tungsten titanium silicide (WTiSi$_{2}$) (P$\bar{6}$m2)
functional: rSCAN
electronic density of states near the Fermi level (within about 0.4 eV): 0.474 states/eV per atom